DFT results

Crystal; Symmetry; Functional; Total magnetic moment per atom [μB per atom]
Sr₆Nb₇O₂₁ (strontium niobium oxide); R3̄; r²SCAN+rVV10; 0.0
Sr₂TaN₃ (strontium tantalum nitride); C2/c; r2SCAN meta-GGA; 0.0
Fe₆AlGe (iron aluminum germanide); P4/mmm; r2SCAN meta-GGA; 1.8
La₂Au₃Al₄Ge (lanthanum gold aluminum germanide); P4̄m2; r2SCAN meta-GGA; 0.0
Hf3ZrO8; P2; r2SCAN meta-GGA; 0.0
O5 P1 Re1; C2/c; r2SCAN meta-GGA; 0.0
InSiP; Imm2; r²SCAN+rVV10; 0.0
Ca3Rh7B2; R-3m; r2SCAN meta-GGA; 0.0